{"formula": "GaN (gallium mononitride)", "case": "Mn-B pair (Mn_Ga–B_Ga), charge 0, C1 symmetry, local vibrational mode: the 9th highest of 9, in a phonon gap", "xc": "DFT (r2SCAN)", "remark": "its lab check passed, but had no case like this", "isotopic shift Δν in the harmonic approximation (¹⁰B relative to ¹¹B at the B atom of the defect) [cm^-1]": 2.0}
{"formula": "CuAu-I ordered InGaAs2", "sg": "P-4m2", "case": "S on As's site next to a vacancy of Ga, In and Ga in alternate (001) planes (the real alloy is mostly random), charge -2, Cs symmetry, local vibrational mode: the highest of 2, mainly a stretch of Ga-S", "xc": "DFT (r2SCAN)", "Δω_harm (³²S → ³⁴S, defect S atom) [cm^-1]": -6.6}
{"formula": "hexagonal lanthanum sesquioxide", "case": "vacancy-Si pair (Va_O–Si_La), charge +1, at a 4-fold site of O, C1 but nearly Cs symmetry, local vibrational mode: the 2nd highest of 3", "xc": "DFT (r2SCAN)", "remark": "its lab check passed, but had no case like this", "harmonic vibrational frequency shift on substituting ³⁰Si for the defect's ²⁸Si [cm^-1]": -4.1}
{"formula": "AlN (aluminium nitride)", "case": "C-B pair (C_N–B_Al), charge +2, Cs symmetry, local vibrational mode: the 2nd highest of 2", "xc": "DFT (r2SCAN)", "isotopic shift Δν in the harmonic approximation (¹⁰B relative to ¹¹B at the B atom of the defect) [cm^-1]": 27.3}
{"formula": "β-gallium sesquioxide", "sg": "#12", "case": "Si-Li pair (Si_Ga–Li_Ga), charge -1, at a 4-fold site of Ga and a 6-fold site of Ga, C1 symmetry, local vibrational mode: the 3rd highest of 4, mainly a stretch of O-Si", "xc": "DFT (r2SCAN)", "remark": "its lab check passed, but had no case like this", "harmonic vibrational frequency shift on substituting ³⁰Si for the defect's ²⁸Si [cm^-1]": -7.3, "harmonic isotopic shift on replacing ¹⁶O with ¹⁸O at a site 1.65 Å from the defect's Si [cm^-1]": -20.9}
{"formula": "zinc-blende GaP", "sg": "F-43m", "case": "N on P's site next to Si on Ga's site, charge 0, C3v symmetry, local vibrational mode: the highest of 2, shared by the defect's N and Si", "xc": "DFT (r2SCAN)", "harmonic vibrational frequency shift on substituting ³⁰Si for the defect's ²⁸Si [cm^-1]": -6.1, "harmonic wavenumber shift Δν for ¹⁵N-for-¹⁴N substitution at the defect's nitrogen atom [cm^-1]": -12.1}
{"formula": "ZnO (zinc monoxide)", "case": "Si-Ag pair (Si_Zn–Ag_Zn), charge +2, C1 symmetry, local vibrational mode: the 2nd highest of 4", "xc": "DFT (r2SCAN)", "remark": "its lab check passed, but had no case like this", "harmonic vibrational frequency shift on substituting ³⁰Si for the defect's ²⁸Si [cm^-1]": -12.0, "harmonic isotopic shift on replacing ¹⁶O with ¹⁸O at a site 1.67 Å from the defect's Si [cm^-1]": -14.3}
{"formula": "cubic yttrium sesquioxide", "sg": "#206", "case": "H-Si pair (H_i–Si_Y), charge +2, C1 symmetry, local vibrational mode: the 3rd highest of 7, a bend or wag of H across its bond to O", "xc": "DFT (r2SCAN)", "harmonic frequency shift on replacing the defect's hydrogen with deuterium [cm^-1]": -241.4, "H/D wavenumber ratio in the harmonic approximation on deuteration of the defect": 1.362, "harmonic isotopic shift on replacing ¹⁶O with ¹⁸O at a site 0.99 Å from the defect's H [cm^-1]": -1.9}
{"formula": "4H-carborundum", "case": "C-As pair (C_i–As_Si), 4H polytype, charge -1, C1 symmetry, local vibrational mode: the 2nd highest of 2", "xc": "DFT (r2SCAN)", "Δω_harm (¹²C→¹³C at defect C) [cm^-1]": -17.5, "harmonic frequency shift on substituting ¹³C for ¹²C at a neighbouring site 1.45 Å from the defect C atom [cm^-1]": -12.2}
{"formula": "GaAs (gallium monoarsenide)", "case": "Si-S pair (Si_Ga–S_As), charge 0, C3v symmetry, local vibrational mode: the highest of 3, shared by the defect's S and Si, 2-fold degenerate", "xc": "DFT (r2SCAN)", "Δω_harm (³²S → ³⁴S, defect S atom) [cm^-1]": -4.1, "harmonic vibrational frequency shift on substituting ³⁰Si for the defect's ²⁸Si [cm^-1]": -1.1}
{"formula": "monoclinic ZrO2", "sg": "P21/c", "case": "Ge on Zr's site next to interstitial O, charge +2, at a 3-fold site of O, C1 symmetry, local vibrational mode: the highest of 2, mainly a stretch of O-O", "xc": "DFT (r2SCAN)", "remark": "its lab check passed, but had no case like this", "change in harmonic vibrational wavenumber when oxygen-18 replaces both oxygen-16 atoms of the defect [cm^-1]": -23.1, "harmonic mode shift Δν upon ¹⁸O labeling of one ¹⁶O site 1.47 Å away from the defect O [cm^-1]": -25.6}